DFT-HSE06 gives Ru on Ti's site in tetragonal SrTiO3 [I4/mcm] (charge +1, spin 3/2, about C1 symmetry, nucleus: Sr with 12 O at 2.66 to 2.85 Å, 3.4 Å from the atom with the most spin, mean of 3 alike) (remark: some of the distortion may be the host's own; the isotropic part lacks core polarization) an isotropic hyperfine interaction constant A_iso for ⁸⁷Sr of -0.46 MHz and a ⁸⁷Sr anisotropic hyperfine coupling b (A∥ = a + 2b) of -0.12 MHz. PBEsol on HSE06 geometries gives Sr on Hf's site next to Zr on Hf's site in monoclinic HfO2 [P21/c] (charge -1, spin 1/2, about C1 symmetry, nucleus: Sr with 7 O at 2.28 to 2.48 Å, part of the defect, 2.37 Å from the atom with the most spin) (remark: the isotropic part lacks core polarization) an isotropic hyperfine interaction constant A_iso for ⁸⁷Sr of -13.4 MHz and a ⁸⁷Sr anisotropic hyperfine coupling b (A∥ = a + 2b) of -5.99 MHz. DD-PBE0 on HSE06 geometries predicts that the strontium–strontium complex (Sr_Hf–Sr_Hf) in ordered Hf0.5Zr0.5O2 [Pc, No. 7] (polar orthorhombic phase, Hf and Zr in alternate (001) planes, charge -1, spin 1/2, about C1 symmetry, nucleus: Sr with 8 O at 2.22 to 2.70 Å, part of the defect, 2.28 Å from the atom with the most spin) (remark: this charge is never the stable one; the isotropic part lacks core polarization) has an isotropic hyperfine interaction constant A_iso for ⁸⁷Sr of -21.4 MHz and a ⁸⁷Sr anisotropic hyperfine coupling b (A∥ = a + 2b) of -8.08 MHz.